DFT results

| Compound | Symmetry | Method | Result |
|---|---|---|---|
| Mo<sub>3</sub>Ta<sub>5</sub> | #12 | DFT-r2SCAN | C<sub>abs</sub>/V of a small sphere in water (400–700 nm) 11 μm²/μm³; C<sub>abs</sub>/V of a small sphere in water (700–1350 nm) 4.5 μm²/μm³ |
| UPaRb<sub>2</sub>S<sub>6</sub> | #225 | r2SCAN+rVV10 | compression modulus 68 GPa |
| Pd<sub>6</sub>Zr<sub>5</sub>Hf | #12 | DFT-r2SCAN | plasma energy ħω_p 3.28 eV; Fermi-surface rms average of v<sub>F</sub> 3.40 ×10⁵ m/s; electrical resistivity times electron MFP 17.1 ×10⁻¹⁶ Ω m²; plasma frequency along the direction where it is lowest 2.38 eV; ħω_p (max) 3.95 eV; resistivity–mean free path product along the best axis 11.9 ×10⁻¹⁶ Ω m² |
| Al<sub>2</sub>AgCsCl<sub>8</sub> | #147 | r2SCAN+rVV10 | principal EFG component V<sub>zz</sub> at the Al site 0.061 ×10²¹ V/m²; EFG asymmetry parameter η at the Al site 0.00; magnitude of the Al quadrupole coupling constant 0.216 MHz; highest Al NQR frequency 0.065 MHz |
| Sn<sub>4</sub>Zn<sub>3</sub>ScBa<sub>2</sub> | #115 | DFT-r2SCAN | real dielectric function ε<sub>1</sub>(633 nm) 4.1; ε<sub>2</sub> at 633 nm 20 |
| Ga<sub>2</sub>Cs<sub>2</sub>Sb<sub>2</sub>O<sub>7</sub> | #164 | DFT-r2SCAN | electron DOS mass m<sub>de</sub> 1.4 mₑ; effective DOS N<sub>c</sub> (T = 300 K) 4.3e+19 per cm³; spacing of the two lowest CBs 0.99 eV; hole mass 16 mₑ; density-of-states mass m<sub>d</sub>* for holes 27 mₑ; VB effective density of states at 300 K 3.5e+21 per cm³ |
| VHf<sub>2</sub>LiF<sub>11</sub> | #12 | r2SCAN+U | calculated minimum direct band gap 2.76 eV; calculated band-gap energy (incl. SOC) 2.74 eV |
| CuNaCl<sub>3</sub> | #2 | DFT-HSE06 | maximum absolute local magnetic moment on Cu (atomic-sphere integration) 0.65 μ_B; maximum absolute local magnetic moment on Cl (atomic-sphere integration) 0.15 μ_B |
| YAsS | P4/nmm | DFT-r2SCAN | 450 nm reflectance 25 %; 550 nm reflectance 45 %; 633 nm reflectance 59 %; 650 nm reflectance 60 % |
| Bi<sub>2</sub>PdMg<sub>6</sub> | #189 | DFT-r2SCAN | density of states at the Fermi level with spin-orbit coupling 0.48 per eV per atom |
| V5MoAl2 | P-4m2 | DFT-r2SCAN | real dielectric function ε<sub>1</sub>(633 nm) -2.6; ε<sub>2</sub> at 633 nm 31 |
| GaRhNb<sub>14</sub> | #65 | DFT-r2SCAN | L* 83; a* value 0.00; CIELAB b* 6; CIELAB chroma 6 |
| TiInNiS<sub>3</sub> | #11 | DFT-HSE06 | calculated electronic band gap 0.16 eV |
| Al<sub>3</sub>Ho<sub>2</sub>Si<sub>2</sub> | #12 | DFT-r2SCAN | Ho 5d PDOS at E<sub>F</sub> (states/eV/Ho atom) 0.43; Al 3p PDOS at E<sub>F</sub> (states/eV/Al atom) 0.16; Si 3p PDOS at E<sub>F</sub> (states/eV/Si atom) 0.15 |
| HfMnZnS<sub>4</sub> | #74 | DFT-r2SCAN | magnitude of the Mn spin magnetic moment with spin-orbit coupling 4.28 μ_B |
| Pt<sub>8</sub>PdCa<sub>3</sub> | #166 | DFT-r2SCAN | ⟨V<sub>Bader</sub>⟩(Ca) 13.0 Å3; ⟨V<sub>Bader</sub>⟩(Pd) 18.7 Å3; ⟨V<sub>Bader</sub>⟩(Pt) 20.3 Å3 |